DFT results

We ran LAK on AgW$_4$ in Fmmm and found that its D(E) averaged from about 0.2 eV below to about 0.2 eV above E$_F$ is 0.510 states/eV per atom. We ran LAK on AlGaIr$_4$Be$_2$ in R$\bar{3}$m ((0001)-plane biaxial strain: -0.8%) and found that its D(E) averaged from about 0.2 eV below to about 0.2 eV above E$_F$ is 0.217 states/eV per atom. We ran GGA-PBEsol on AlRuLa$_2$O$_6$ in P4/mmm and found that its D(E) averaged from about 0.2 eV below to about 0.2 eV above E$_F$ is 0.339 states/eV per atom and its spin polarisation near the Fermi level is -10.43 %. We ran optB88-vdW on high-temperature Ir$_2$LaSi$_2$ (remark: doubtful) and found that its D(E) averaged from about 0.2 eV below to about 0.2 eV above E$_F$ is 0.586 states/eV per atom.